DFT results

- ordered Hf$_{0.5}$Zr$_{0.5}$Se$_{1.75}$Te$_{0.25}$ (Pm), +0.75% uniaxial strain along [100]: BEEF-vdW strain energy E$_{s}$ 0.423 meV per atom, σ (uniaxial, tension positive) 0.659 GPa
- ordered Ge$_{0.875}$Si$_{0.125}$C (R3m), at 1.5 GPa: r²SCAN+rVV10 volume change -1.337 %
- GaS (Fm$\bar{3}$m): DFT-r2SCAN bulk elastic modulus 78 GPa [observed: GaS (P63/mmc): bulk modulus 37 GPa]
- Sn$_{5}$OTe$_{4}$ (R$\bar{3}$m): DFT-PBEsol volume per atom 27.3 Å³ per atom